Computed values

With r²SCAN with HSE06 band edges, we obtain for Si_B in Sr₃BN₃ (P4/mmm, tetragonal) (at the chemical potential limit most favorable to the defect) a formation energy E_f of the defect with charge -1 for a Fermi level at the top of the valence band of 2.90 eV and a formation energy E_f of the defect with charge -2 for a Fermi level at the top of the valence band of 4.50 eV.